| Formula | Space group | Theory | Remark | Formation energy [eV/atom] | experiment |
|---|---|---|---|---|---|
| tetragonal LaOBiS2 | No. 129 | DFT (LDA) | - | -1.95 | - |
| cubic Bi2TiAlO6 | No. 225 | DFT (r2SCAN) | doubtful: it includes the strain energy of another functional's geometry | -2.20 | - |
| orthorhombic Hf2GeNbO8 | No. 38 | DFT (PBEsol) | - | -2.74 | - |
| orthorhombic Fe2CrO4 | No. 74 | DFT (PBEsol) | - | -1.54 | - |
| orthorhombic ordered AlP0.75As0.25 | No. 38 | DFT (PBEsol) | doubtful: it includes the strain energy of another functional's geometry | -0.53 | - |
| cubic ZrSiO4 | No. 216 | DFT (PBEsol) | - | -3.06 | ZrSiO4 (zircon, I41/amd): formation enthalpy = -2033.4 kJ/mol |
| alpha-quartz-type BPO4 | - | MACE-MPA-0 (machine-learned potential) | - | -2.45 | - |
| cubic ordered AcZn0.5Hg0.5 | No. 225 | DFT (PBEsol) | - | -0.38 | - |
| orthorhombic In3P2As | No. 44 | DFT (PBEsol) | - | -0.20 | - |
| monoclinic Sc4GeO8 | No. 12 | revPBE | doubtful: it includes the strain energy of another functional's geometry | -2.86 | - |
| tetragonal Ca2GaTaN4 | No. 99 | vdW-DF-C09 | doubtful: it includes the strain energy of another functional's geometry | -1.26 | - |
| monoclinic Co2PtNiSi4 | No. 6 | PET-OMat-S (machine-learned potential) | - | -0.56 | - |
| paraelectric SnPS3 | - | DFT (r2SCAN) | doubtful: it includes the strain energy of another functional's geometry | -0.43 | - |
| tetragonal CuGaSe2 | No. 123 | DFT (PBEsol) | doubtful: it includes the strain energy of another functional's geometry | -0.25 | CuGaSe2 (I-42d): formation enthalpy = -316.6 kJ/mol |
| orthorhombic CsPbBr3 | - | PBE+D3(BJ) | doubtful: it includes the strain energy of another functional's geometry | -1.53 | - |
| trigonal CdZrCSe | No. 156 | vdW-DF | - | -0.10 | - |